Compound  Symmetry  Functional  Volume [A^3/atom]
In4N3P  I-42m, tetragonal  DFT-PBEsol  17.6